DFT results

| compound | space group | method | result |
|---|---|---|---|
| BiSb₃Se₂Te₂S₂ | Cm, #8 | PBE+D3(BJ) | mean distance from Te to its 3 nearest neighbours 3.026 Å; mean distance from S to its 3 nearest neighbours 2.820 Å |
| TaZrTe₄ | P2/m, #10 | PBE+D3(BJ) | mean distance from Te to its 3 nearest neighbours 2.836 Å |
| Au₂PTe₃I₂ | Pm, #6 | GGA-PBEsol | mean distance from Te to its 3 nearest neighbours 2.695 Å; mean distance from P to its 3 nearest neighbours 2.470 Å |
| W3MoTe2Se6 | Pm | PBE+D3(BJ) | mean distance from Te to its 3 nearest neighbours 2.801 Å; mean distance from Se to its 3 nearest neighbours 2.561 Å |
| Bi₂Sb₂Se₃TeS₂ | Cm, #8 | PBE+D3(BJ) | mean distance from Te to its 3 nearest neighbours 2.978 Å; mean distance from S to its 3 nearest neighbours 2.821 Å |
| Bi₂InSbTe₆ | Cm, #8 | PBE+D3(BJ) | mean distance from Te to its 3 nearest neighbours 3.059 Å |
| In3Sb3SeTe2S6 | Cm | PBE+D3(BJ) | mean distance from Te to its 3 nearest neighbours 2.884 Å; mean distance from S to its 3 nearest neighbours 2.695 Å |